| crystal | case | functional | remark | result |
|---|---|---|---|---|
| monoclinic HfO2(001) between TiN(111) electrodes | mean line of the regular Ti atoms inside the electrode in a stack | PBEsol ΔSCF on r2SCAN geometries | one small model of the interface | Ti 2p3/2 XPS peak position in binding energy (EF = 0, calibrated to one measured peak) 455.64 eV |
| pristine monoclinic HfO2(-111) | Ti atom (bonded to 4 Cl, and to O of the surface) of intact adsorbed TiCl4, θ = 0.76 nm⁻² | PBEsol ΔSCF on r2SCAN+rVV10 geometries | its lab check passed, but had no case like this; its calibration, in a metal, may not carry over; less sure, as electrons probably drifted into a level that the hole pulls down; less sure for a transition metal in a compound | Ti 2p3/2 BE (vs. E_vac of the adsorbate-free surface, one-point calibration to experiment) 462.98 eV |
| bare C54-TiSi2(001) | surface Ti atom (bonded to 8 Si, and to Cl of the adsorbate; 0.1 Å above the adsorbate-free surface's top heavy atom; one of 2 alike) beside reacted Cl2 (split into 2 × Cl (on Ti)), coverage 0.64 per nm² | r2SCAN ΔSCF on r2SCAN+rVV10 geometries | its lab check passed, but had no case like this; the thin slab distorts; the surface is metastable, as it has a lower form; its calibration, in a metal, may not carry over; other products may be lower | BE(Ti 2p3/2) relative to the Fermi edge with single-line experimental calibration 454.30 eV |
| TiN(111), with a full layer of O in the places of the next N | - | PBEsol ΔSCF on r2SCAN+rVV10 geometries | its lab check passed, but had no case like this; an idealized termination; its calibration, in a metal, may not carry over | bulk Ti 2p3/2 binding energy (interior line, referenced to the Fermi level, calibrated to one measured line) 454.76 eV |
| gaseous tetraisopropoxotitanium (Ti(OiPr)4) | Ti atom (bonded to 4 O), isolated gas-phase molecule | RPBE ΔSCF on r2SCAN+rVV10 geometries | its calibration, in a metal, may not carry over; less sure for a transition metal in a compound | Ti 2p3/2 photoelectron peak position on a vacuum-referenced binding-energy scale calibrated with one experimental line 462.00 eV |
| TiN(001)/a-Ta2O5/TiN(001) (+5.2 O/nm²) | Ti atom (bonded to 1 O at 1.80 Å and 5 N at 2.13 to 2.35 Å; in the electrode's outer plane) in a stack | PBEsol ΔSCF on r2SCAN geometries | atoms' shifts narrowly missed their lab check; one small model of the interface | Ti 2p3/2 XPS peak position in binding energy (EF = 0, calibrated to one measured peak) 456.37 eV; Ti 2p core-level shift relative to the mean binding energy inside the electrode 0.87 eV; initial-state Ti 2p binding-energy shift with respect to the average line position in the electrode interior 0.57 eV; final-state (screening) contribution to the Ti 2p binding-energy shift, referenced to the electrode-interior average 0.30 eV |
| SiO2(101) (α-cristobalite, single SiOH: 4.9 nm⁻²) | Ti atom (bonded to 4 O, and to O of the surface) of intact adsorbed Ti(OEt)4, θ = 0.61 nm⁻² | r2SCAN ΔSCF on r2SCAN+rVV10 geometries | its lab check passed, but had no case like this; its calibration, in a metal, may not carry over; less sure for a transition metal in a compound | Ti 2p3/2 BE (vs. E_vac of the adsorbate-free surface, one-point calibration to experiment) 462.60 eV |
| bare, unpassivated (101) surface of the anatase polymorph of TiO2 | surface Ti atom (bonded to 6 O, and to F of the adsorbate; 1.5 Å below the adsorbate-free surface's top heavy atom) beside reacted F2 (split into 2 × F (on Ti)), θ = 0.86 nm⁻² | HSE06 ΔSCF on r2SCAN+rVV10 geometries | its lab check passed, but had no case like this; its calibration, in a metal, may not carry over; other products may be lower; less sure for a transition metal in a compound | Ti 2p3/2 BE (vs. E_vac of the adsorbate-free surface, one-point calibration to experiment) 463.99 eV |